PBEsol on HSE06 geometries run on ferroelectric orthorhombic hafnia, nearest-neighbor Zr_Hf–O_i pair, charge +1, spin 1/2, about C1 symmetry, nucleus: O with 1 O at 1.31 Å, 1 Hf at 2.14 Å and 1 Zr at 2.20 Å, part of the defect and with the most spin (remark: this charge is never the stable one; the electron may be partly the host's own) finished: ¹⁷O hyperfine coupling (A_xx + A_yy + A_zz)/3 = -18.4 MHz, axial component of the ¹⁷O hyperfine tensor, (A∥ − A_iso)/2 = -69.6 MHz, spin density integrated over the atom's Voronoi cell = 0.393 electrons
HSE06 hybrid DFT run on silicon, nearest-neighbor S_Si–Se_Si pair, in its lowest form at each charge finished: ε(+2/+1) − E_VBM at ΔV/V = -1.5% (hydrostatic) = 0.758 eV, ε(+2/+1) − E_VBM at ΔV/V = +1.5% (hydrostatic) = 0.786 eV, charge transition level ε(+2/+1) relative to the VBM at -2% biaxial strain in the (001) plane, most favorable defect orientation = 0.609 eV, charge transition level ε(+2/+1) relative to the VBM at +2% biaxial strain in the (001) plane, most favorable defect orientation = 0.573 eV, (+2/+1) charge transition level above the VBM at -1% strain under uniaxial stress along [110], most favorable defect orientation = 0.705 eV, (+2/+1) charge transition level above the VBM at +1% strain under uniaxial stress along [110], most favorable defect orientation = 0.760 eV
rev-vdW-DF2 run on α-cristobalite SiO2(101) with 4.9 single silanols per nm², band of the symmetric C-H stretch of CH3 bonded to C (2 modes per cell) at the reacting site after the step O-H* + Hf(MeCp)2Me(OMe) → O-Hf(MeCp)2Me* + MeOH, 1.6 nm² cell (remark: the product may have lower forms) finished: average bond length for the stretching mode = 1.103 angstrom
HSE06-D3(BJ)//r²SCAN+rVV10 run on hydroxylated α-Al2O3(0001), with 15.3 bridging OH per nm², reaction O-H* + Si(NMe2)4 → O-Si(NMe2)3* + HNMe2 (first ligand exchange), 1.37 nm² cell finished: calculated thin-slab band gap including surface states before the reaction = 5.60 eV, pre-reaction HOMO level of the slab relative to E_vac = -6.36 eV, lowest unoccupied energy level of the starting slab with respect to vacuum = -0.76 eV, calculated gap between the highest occupied and lowest unoccupied levels of the thin slab at the transition state (surface states included) = 4.07 eV, calculated thin-slab band gap with surface states for the product surface after any gaseous product has desorbed = 4.55 eV, E_HOMO − E_vac of the slab after the reaction step with any gaseous product removed = -5.26 eV